Computed values

With r2SCAN, we obtain for trigonal Mo1 Rh2 Ti3 in P-3m1 an atomic volume of 15 Å^3/atom.